## LaOF [F-43m]
r²SCAN results
remark: without LO-TO splitting
highest-frequency Γ mode without LO–TO splitting: 359 1/cm

## Cu-Ti compound Cu3Ti [Fm-3m]
PET-OMat-S (machine-learned potential) results
V/N: 13.0 Å³ per atom